Calculations on Mo growth on Mo(110) by thermal ALD with (EtCp)2MoH2 as the precursor followed by CH$_{3}$CH(CH$_{3}$)OH as the co-reactant (doses: 10 Pa for 2 s then 100 Pa for 10 s, with 5 s purges) with a mean-field microkinetic model on rev-vdW-DF2 (worse than guessing on published processes) (remark: this model missed its lab check; the precursor already loosens a ligand as it lands; the model has no sink for the precursor's carbon, so any that stays limits growth; no growth of Mo, with solid MoC favoured; that may be false, as this functional puts deposition too far uphill) yield a net number of Mo atoms deposited per unit area per cycle at 200 °C of 0.00 atoms/nm².